Task: estimate the PBEsol result for the band of the O-H stretch of weakly hydrogen-bonded OH bonded to Si (2 modes per cell) at the reacting site before the step O-SiMe3* + [AlMe2(OiPr)]2 → O-Al2Me3(OiPr)2* + SiMe4 (earlier: SiMe3(NMe2) binds at O-H and loses NMe2 as HNMe2) on α-cristobalite SiO2(101) with 4.9 single silanols per nm² (1.6 nm² cell) (remark: such values missed their lab check in r2SCAN+rVV10).
Answer: harmonic wavenumber (intensity-weighted mean) 3570 cm-1